Computed values

N dangling bond (backed by three Ga) with added H near the interface of SiO2 on the polar faces of GaN, 1.1 Å into the GaN from its (0001̄) nitrogen-face interface with SiO₂ (interface 2); r2SCAN (remark: one site in one model; this method missed its lab check); r(N-H) at charge 0: 1.027 Å; harmonic N-H stretching-mode wavenumber (q = 0): 3329 1/cm; anharmonically corrected N-H stretching frequency, q = 0: 3164 1/cm; harmonic N–D stretching frequency, charge state 0: 2433 1/cm; N-D local vibrational mode (LVM) frequency with anharmonic correction, charge state 0: 2344 1/cm
nitrogen in place of oxygen plus added hydrogen close to where amorphous Al₂O₃ meets the (001) surface of bixbyite-phase In₂O₃, at a depth of 7.2 Å from interface 1 in bixbyite In₂O₃; r2SCAN (remark: one site in one model; this method missed its lab check); r(N-H) at charge 0: 1.024 Å; harmonic N-H stretching-mode wavenumber (q = 0): 3362 1/cm; anharmonically corrected N-H stretching frequency, q = 0: 3199 1/cm; harmonic N–D stretching frequency, charge state 0: 2456 1/cm; N-D local vibrational mode (LVM) frequency with anharmonic correction, charge state 0: 2369 1/cm
N dangling bond (backed by three Ga) with added H near the interface of Al2O3 on GaN(0001), 1.3 Å into the GaN from its (0001̄) nitrogen-face interface with Al₂O₃ (interface 2); r2SCAN (remark: one site in one model; this method missed its lab check); r(N-H) at charge 0: 1.022 Å; harmonic N-H stretching-mode wavenumber (q = 0): 3415 1/cm; anharmonically corrected N-H stretching frequency, q = 0: 3266 1/cm; harmonic N–D stretching frequency, charge state 0: 2496 1/cm; N-D local vibrational mode (LVM) frequency with anharmonic correction, charge state 0: 2415 1/cm
N dangling bond (back-bonded to two Si atoms) with added H near the Si₃N₄/Si(001) interface, within non-crystalline Si₃N₄, 4.2 Å from interface no. 2; r2SCAN (remark: one site in one model; this method missed its lab check); r(N-H) at charge 0: 1.020 Å; harmonic N-H stretching-mode wavenumber (q = 0): 3436 1/cm; anharmonically corrected N-H stretching frequency, q = 0: 3279 1/cm; harmonic N–D stretching frequency, charge state 0: 2510 1/cm; N-D local vibrational mode (LVM) frequency with anharmonic correction, charge state 0: 2427 1/cm
an N dangling bond (backed by two Si) with added H near the interface of SiO2 on Si3N4 (model 2), 2.7 Å into the amorphous Si3N4 from interface 2; r2SCAN (remark: one site in one model; this method missed its lab check); r(N-H) at charge 0: 1.001 Å; harmonic N-H stretching-mode wavenumber (q = 0): 3690 1/cm; anharmonically corrected N-H stretching frequency, q = 0: 3548 1/cm; harmonic N–D stretching frequency, charge state 0: 2696 1/cm; N-D local vibrational mode (LVM) frequency with anharmonic correction, charge state 0: 2620 1/cm
N dangling bond (backed by three Ga) with added H near the interface of Al2SiO5 on GaN(0001), 1.3 Å into the GaN from its (0001̄) nitrogen-face interface with Al₂SiO₅ (interface 2); r2SCAN (remark: one site in one model; this method missed its lab check); r(N-H) at charge 0: 1.022 Å; harmonic N-H stretching-mode wavenumber (q = 0): 3415 1/cm; anharmonically corrected N-H stretching frequency, q = 0: 3265 1/cm; harmonic N–D stretching frequency, charge state 0: 2495 1/cm; N-D local vibrational mode (LVM) frequency with anharmonic correction, charge state 0: 2415 1/cm
N dangling bond (backed by two Al and one Ga) with added H near the interface of SiO2 on the polar faces of Al0.25Ga0.75N, 1.0 Å into the Al₀.₂₅Ga₀.₇₅N from its (0001̄) nitrogen-face interface with SiO₂ (interface 2); r2SCAN (remark: one site in one model; this method missed its lab check); r(N-H) at charge 0: 1.027 Å; harmonic N-H stretching-mode wavenumber (q = 0): 3343 1/cm; anharmonically corrected N-H stretching frequency, q = 0: 3184 1/cm; harmonic N–D stretching frequency, charge state 0: 2443 1/cm; N-D local vibrational mode (LVM) frequency with anharmonic correction, charge state 0: 2357 1/cm
single oxygen vacancy with an added NH unit near the amorphous Al₂O₃/amorphous InGaZn₄O₇ heterointerface, within non-crystalline Al₂O₃, 0.2 Å from interface no. 1; r2SCAN (remark: one site in one model; this method missed its lab check); r(N-H) at charge 0: 1.007 Å; harmonic N-H stretching-mode wavenumber (q = 0): 3584 1/cm; anharmonically corrected N-H stretching frequency, q = 0: 3434 1/cm; harmonic N–D stretching frequency, charge state 0: 2619 1/cm; N-D local vibrational mode (LVM) frequency with anharmonic correction, charge state 0: 2538 1/cm
gaseous HiPr-fmd⁺, doublet, cation of: N,N'-diisopropylformamidine; ωB97X-D3(BJ); N–H bond length: 1.022 Å
Si dangling bond (backed by one Ge, one O and one Si) with added NH2 near the interface of HfO2/SiO2 on Si0.75Ge0.25(001) strained to Si, d = 0.6 Å into Si₀.₇₅Ge₀.₂₅, measured from interface 1 (SiO₂ on the upper (001) face of Si₀.₇₅Ge₀.₂₅); r2SCAN (remark: one site in one model; this method missed its lab check); r(N-H) at charge 0: 1.009 Å; harmonic N-H stretching-mode wavenumber (q = 0): 3572 1/cm; anharmonically corrected N-H stretching frequency, q = 0: 3424 1/cm; harmonic N–D stretching frequency, charge state 0: 2610 1/cm; N-D local vibrational mode (LVM) frequency with anharmonic correction, charge state 0: 2530 1/cm
N dangling bond (backed by two Si and one Ga) with added H near the interface of Si3N4 on the polar faces of GaN, interface 1, GaN (0001) (Ga face)/amorphous Si₃N₄, d = 1.4 Å into the Si₃N₄; r2SCAN (remark: one site in one model; this method missed its lab check); r(N-H) at charge 0: 1.047 Å; harmonic N-H stretching-mode wavenumber (q = 0): 2939 1/cm; anharmonically corrected N-H stretching frequency, q = 0: 2607 1/cm; harmonic N–D stretching frequency, charge state 0: 2147 1/cm; N-D local vibrational mode (LVM) frequency with anharmonic correction, charge state 0: 1975 1/cm
Si dangling bond (backed by two Si and one O) with added NH2 near the interface of HfO2 on Si(001), depth 0.5 Å in the Si, upper (001) face against HfO₂, interface 1; r2SCAN (remark: one site in one model; this method missed its lab check); r(N-H) at charge 0: 1.017 Å; harmonic N-H stretching-mode wavenumber (q = 0): 3455 1/cm; anharmonically corrected N-H stretching frequency, q = 0: 3287 1/cm; harmonic N–D stretching frequency, charge state 0: 2525 1/cm; N-D local vibrational mode (LVM) frequency with anharmonic correction, charge state 0: 2435 1/cm
near-interface O vacancy with incorporated NH in model 2 of the a-SiO₂/a-InGaZnO₄ stack, within non-crystalline InGaZnO₄, 0.5 Å from interface no. 2; r2SCAN (remark: one site in one model; this method missed its lab check); r(N-H) at charge 0: 1.021 Å; harmonic N-H stretching-mode wavenumber (q = 0): 3427 1/cm; anharmonically corrected N-H stretching frequency, q = 0: 3278 1/cm; harmonic N–D stretching frequency, charge state 0: 2504 1/cm; N-D local vibrational mode (LVM) frequency with anharmonic correction, charge state 0: 2424 1/cm